Calculated properties

CCSD(T)//PBE0-D3(BJ) run on the gas-phase reaction MoOI2 → MoI2 + O (remark: not checked against measurements) finished: ΔH_r(T = 298 K) = 645.5 kJ mol⁻¹
PBEsol on r2SCAN geometries run on Ru in P63/mmc, Se replacing Ru at the I_1 fault, (0001) plane, (remark: not checked against measurements; the reference site may not be converged) finished: segregation energy at the site closest to the fault plane (negative = bound) = -0.443 eV
ωB97M-V//ωB97X-D3(BJ) run on the gas-phase ion-pair formation e⁻ + MgCp(SMe) → MgCp⁺ + SMe⁻ + e⁻ (remark: not checked against measurements) finished: thermochemical reaction threshold ΔE(0 K) = 7.98 eV
rev-vdW-DF2 run on in-layer C interstitial defect in free-standing ML 2H-WS2 (remark: the same atoms are lower as another defect; such values missed their lab check) finished: E(2+/0) - E_VBM = -0.07 eV, E_CBM - E(2+/0) = 1.93 eV, charge-state transition energy E(+2/0) on the absolute vacuum scale = -6.00 eV